Computed values

## monoclinic Zn₃Mg₄O₇ (C2/m), neutral Zn monovacancy (site 2 of 2), 56-atom supercell
r2SCAN meta-GGA results
mean radial displacement of the defect's first coordination shell (positive outward): 0.138 Å
max. displacement of host atoms: 0.168 Å